[PET-OMAD-S (machine-learned potential)] rhombohedral CuPd (R3̄m): shear modulus (Hill average) = 62.89 GPa, Young's modulus (Hill average) = 168.2 GPa, highest zone-centre vibration of the computed cell = 247.3 cm⁻¹, energy relative to the CsCl type structure = 19.13 meV/atom, Poisson's ratio (Hill average) = 0.337, longitudinal speed of sound in a polycrystal = 4.876 km/s
[SevenNet-0+D3(BJ) (machine-learned potential)] Cd4Hg2Se2Te3S (C2): shear modulus (Hill average) = 8.24 GPa, Young's modulus (Hill average) = 23.26 GPa, highest zone-centre vibration of the computed cell = 243.1 cm⁻¹, energy of mixing from Cd2HgSeTe2 and Cd2HgSeS2 in the Imm2 structure = 11.72 meV/atom, Poisson's ratio (Hill average) = 0.412, longitudinal speed of sound in a polycrystal = 2.948 km/s
[PET-MAD-S 1.6 (machine-learned potential)] tetragonal InAgAu₂ (P4/mmm): shear modulus (Hill average) = 11.83 GPa, Young's modulus (Hill average) = 33.90 GPa, elastic constant C11 = 85.21 GPa, elastic constant C12 = 80.17 GPa, elastic constant C13 = 77.87 GPa, elastic constant C33 = 133.2 GPa
[SevenNet-0 (machine-learned potential)] V4MgC2Sb (P-6m2): shear modulus (Hill average) = 37.31 GPa, Young's modulus (Hill average) = 98.95 GPa, elastic constant C11 = 179.9 GPa, elastic constant C12 = 98.35 GPa, elastic constant C13 = 48.36 GPa, elastic constant C33 = 131.0 GPa
[GGA-PBEsol] chalcopyrite AgAlSe2 (I-42d): shear modulus (Hill average) = 18.29 GPa, Young's modulus (Hill average) = 49.97 GPa, elastic constant C11 = 80.55 GPa, elastic constant C12 = 54.70 GPa, elastic constant C13 = 54.05 GPa, elastic constant C33 = 73.02 GPa
[PET-OMAD-S (machine-learned potential)] orthorhombic TaZrHf₂Si₂ (Fmm2): shear modulus (Hill average) = 89.88 GPa, Young's modulus (Hill average) = 222.1 GPa, Poisson's ratio (Hill average) = 0.235, longitudinal speed of sound in a polycrystal = 4.923 km/s, transverse speed of sound in a polycrystal = 2.896 km/s, elastic Debye temperature = 366.7 K
[MACE-MPA-0 (machine-learned potential)] NbAuAl (P63/mmc): shear modulus (Hill average) = 53.58 GPa, Young's modulus (Hill average) = 143.5 GPa, elastic constant C11 = 214.4 GPa, elastic constant C12 = 121.7 GPa, elastic constant C13 = 114.2 GPa, elastic constant C33 = 210.6 GPa
[PET-MAD-S 1.6 (machine-learned potential)] cubic WSnCu₆Se₈ (F4̄3m): shear modulus (Hill average) = 20.60 GPa, Young's modulus (Hill average) = 54.55 GPa, elastic constant C11 = 70.39 GPa, elastic constant C12 = 42.42 GPa, elastic constant C44 = 26.70 GPa, Poisson's ratio (Hill average) = 0.324
[SevenNet-l3i5 (machine-learned potential)] rhombohedral PbTl₂GeBr₆ (R3): shear modulus (Hill average) = 2.78 GPa, Young's modulus (Hill average) = 7.20 GPa, elastic constant C11 = 11.22 GPa, elastic constant C12 = 6.37 GPa, elastic constant C13 = 3.71 GPa, elastic constant C33 = 6.38 GPa
[PET-MAD-S 1.6 (machine-learned potential)] cubic BiRbFr₂F₆ (Fm3̄m): shear modulus (Hill average) = 9.59 GPa, Young's modulus (Hill average) = 26.04 GPa, elastic constant C11 = 65.55 GPa, elastic constant C12 = 13.16 GPa, elastic constant C44 = 4.12 GPa, Poisson's ratio (Hill average) = 0.358
[SevenNet-0 (machine-learned potential)] orthorhombic Al₂Cu₃Ag (Cmmm): shear modulus (Hill average) = 28.42 GPa, Young's modulus (Hill average) = 79.33 GPa, Poisson's ratio (Hill average) = 0.396, longitudinal speed of sound in a polycrystal = 4.820 km/s, transverse speed of sound in a polycrystal = 2.003 km/s, elastic Debye temperature = 281.5 K
[PET-OMat-S (machine-learned potential)] Y2Pt2In (Immm): shear modulus (Hill average) = 32.60 GPa, Young's modulus (Hill average) = 88.42 GPa, Poisson's ratio (Hill average) = 0.356, longitudinal speed of sound in a polycrystal = 3.791 km/s, transverse speed of sound in a polycrystal = 1.792 km/s, elastic Debye temperature = 213.2 K